Computed values

DFT-r2SCAN run on cubic mercuric peroxide (HgO2) in Pa-3, under 5 GPa pressure finished: minimum optical phonon frequency ω_min at the Γ point (imaginary modes negative) = 31.22 cm^-1
DFT-PBEsol run on tetragonal LaTeF in P4/nmm finished: minimum optical phonon frequency ω_min at the Γ point (imaginary modes negative) = 72.30 cm^-1, Tr(κ_L)/3 at 300 K = 2.848 W/(m·K), phonon thermal conductivity κ_ph in the plane normal to c at 300 K = 3.190 W/(m·K), c-axis phonon thermal conductivity κ_ph at T = 300 K = 2.165 W/(m·K), lattice thermal conductivity (κ_xx + κ_yy + κ_zz)/3 at 300 K with one isotope per element = 2.874 W/(m·K)